{"formula": "AlO6TaTi", "sg": "P42nm, No. 102", "xc": "r2SCAN meta-GGA", "E_form [eV per atom]": -3.22}
{"formula": "CuSScSe2Sr", "sg": "Cmcm, No. 63", "case": "at 300 K", "xc": "r2SCAN meta-GGA", "median mean free path of heat carriers [nm]": 20, "median v_g (heat carriers) [km s⁻¹]": 2.3, "median relaxation time of heat-carrying phonons [ps]": 8.8}